Mn-Pt-Ni compound MnPtNi2 in Pmm2 by DFT-PBE → net moment 1.22 μB per atom
ZnNi3O4 in R-3m, +2% biaxial strain in the (0001) plane, other dimensions held by PBEsol+U → largest spin moment on one atom 1.717 μB
ZnFePBr in Pm, +1.6% biaxial strain in the (100) plane by DFT-PBEsol → net moment 0.00 μB per atom
ordered Sn0.5Si0.5O2 in Cmmm, +4.5% shear strain between [100] and [010] by DFT-PBEsol (remark: without LO-TO splitting) → top optical phonon 823 cm⁻¹
manganese iodide (MnI2), freestanding sheet, +2% uniaxial strain along a shortest lattice vector by DFT-PBEsol → ionization potential 5.47 eV
SnSiS4 in P2 by TPSS → calculated band gap 1.72 eV
tantalum niobium carbide (Ta2NbC3) in C2/m by DFT-PBE → volume 11.2 Å³ per atom
Li2NbBiO6 in R-3, +1.5% biaxial strain in the (0001) plane by SevenNet-0 (machine-learned potential) → energy relative to the unstrained cell 2.862 meV/atom, mean in-plane stress, positive in tension 2.589 GPa
ordered AlAs0.5Sb0.5 in P3m1 by PBE+D3(BJ) (remark: without LO-TO splitting) → top optical phonon 360 cm⁻¹
hcp Ta by PET-MAD-S 1.6 (machine-learned potential) → lowest optical phonon at the zone centre (negative if imaginary) -50.42 cm⁻¹
ordered Ta0.25Nb0.75Se2 in Cmmm by DFT-PBE (remark: doubtful: it includes the strain energy of another functional's geometry) → energy of formation -0.62 eV per atom
Bi3AsSe6, freestanding sheet by PBE0@PBE (remark: doubtful) → electron affinity 4.73 eV